## Au2Ag (Pnma), (100) surface, 8.7 Å film
DFT-PBEsol results
remark: doubtful: the k-mesh, or the interpolation on it, may be too coarse
vacuum work function: 4.75 eV

## LaRu2NiGa4 (R-3m), (10-10) surface, 6.0 Å film
HSE12s results
vacuum work function: 3.88 eV

## ScZrSe (#129), (101) slab, 10.4-Å-thick slab
DFT-PBEsol results
vacuum work function: 3.47 eV

## Y5CS5 (#12), (100) slab, 17.2-Å-thick slab
DFT (r2SCAN) results
vacuum work function: 3.18 eV

## BaSrF2, (11-20) film, about 9 Å thick (on the ordered crystal's own axes), with Ca for the outermost Ba
rev-vdW-DF2 results
vacuum work function: 2.19 eV

## ZrTiAs, (100)-oriented film, roughly 8 Å in thickness, outermost Ti sites occupied by Sc
DFT (r2SCAN) results
remark: doubtful
vacuum work function: 3.31 eV

## Hf2Zr3N4 (P-3m1), (10-10) surface, 11.1 Å film
BEEF-vdW results
vacuum work function: 3.80 eV

## Sc2MnFeCGe2 (Cm), (010) surface, 9.2 Å film
DFT (LDA) results
vacuum work function: 4.12 eV